Crystal & Symmetry & Functional & Remark & Effective mass of electrons [m0] \\
\hline
strontium gallate & Fd-3m & mTASK & - & 0.36 \\
Na2LaBiTe2S2 & P2/m & DFT-HSE06 & - & 0.24 \\
BiSb3O6 & Pc & DFT-PBEsol & - & 0.53 \\
Na4Mg2Zn2SbAs3 & Fmm2 & DFT-PBEsol & doubtful: the gap is so narrow that the bands may be inverted & 0.03 \\